Al3In3PAs5 (space group P3m1), Ge_Al (site 2 of 3), 1 out of 9 | PBE (remark: doubtful) | substitution energy 1.4 eV
ordered Ga0.6Al0.4As (space group Imm2) | PBE0@PBE | theoretical band gap Eg 2.0 eV; vs experimental value: Ga0.6Al0.4As (alloy, F-43m): band gap 1.92 eV (film, 296 K, band-edge photoluminescence peak energy, composition by AES)
PtSrGe3(100) (space group I4mm), 6.7 Å slab | LDA | WF 4.2 eV
Pt, Au_Pt, 1 out of 27 | MACE-MPA-0 (machine-learned potential) | substitution energy 0.3 eV